Formula, Symmetry, Theory, Result
monoclinic TiIn₂F₈, C2/m, r2SCAN+U+rVV10, mean net atomic charge of In from Bader analysis 1.57 e; mean net atomic charge of Ti from Bader analysis 2.57 e; mean net atomic charge of F from Bader analysis -0.72 e
orthorhombic AuY₄C₂, Cmcm, r2SCAN, mean net atomic charge of Y from Bader analysis 1.65 e; mean net atomic charge of Au from Bader analysis -2.00 e; mean net atomic charge of C from Bader analysis -2.30 e
orthorhombic ordered V₇W₀.₅Mo₀.₅, Cmmm, r2SCAN, mean net atomic charge of V from Bader analysis 0.16 e; mean net atomic charge of W from Bader analysis -1.31 e; mean net atomic charge of Mo from Bader analysis -0.93 e
NbMoCr4, F-43m, r2SCAN, mean net atomic charge of Nb from Bader analysis 0.88 e; mean net atomic charge of Mo from Bader analysis -0.04 e; mean net atomic charge of Cr from Bader analysis -0.21 e
hexagonal ZnPtTa, P-62m, r2SCAN, mean net atomic charge of Ta from Bader analysis 1.24 e; mean net atomic charge of Pt from Bader analysis -1.36 e; mean net atomic charge of Zn from Bader analysis 0.11 e
La3GeSe2, Immm, r2SCAN+rVV10, mean net atomic charge of La from Bader analysis 1.58 e; mean net atomic charge of Ge from Bader analysis -1.89 e; mean net atomic charge of Se from Bader analysis -1.43 e
orthorhombic InMn₂Hf₂, Cmmm, r2SCAN, mean net atomic charge of Hf from Bader analysis 1.07 e; mean net atomic charge of Mn from Bader analysis -0.68 e; mean net atomic charge of In from Bader analysis -0.77 e
orthorhombic Ti₅ON₄, Immm, r2SCAN, mean net atomic charge of Ti from Bader analysis 1.79 e; mean net atomic charge of O from Bader analysis -1.49 e; mean net atomic charge of N from Bader analysis -1.86 e
orthorhombic ZnIrRuY₂, Imm2, r2SCAN, mean net atomic charge of Y from Bader analysis 1.63 e; mean net atomic charge of Ru from Bader analysis -1.34 e; mean net atomic charge of Ir from Bader analysis -1.80 e; mean net atomic charge of Zn from Bader analysis -0.12 e
tetragonal SnZrSc₆, P4/mmm, r2SCAN, mean net atomic charge of Sc from Bader analysis 0.83 e; mean net atomic charge of Zr from Bader analysis -2.49 e; mean net atomic charge of Sn from Bader analysis -2.27 e
cubic CdPbRb₂F₆, Fm-3m, r2SCAN, mean net atomic charge of Rb from Bader analysis 0.92 e; mean net atomic charge of Pb from Bader analysis 1.59 e; mean net atomic charge of Cd from Bader analysis 1.48 e; mean net atomic charge of F from Bader analysis -0.82 e
trigonal ZrInKCl₆, P-31c, r2SCAN+rVV10, mean net atomic charge of K from Bader analysis 0.87 e; mean net atomic charge of In from Bader analysis 0.86 e; mean net atomic charge of Zr from Bader analysis 2.45 e; mean net atomic charge of Cl from Bader analysis -0.70 e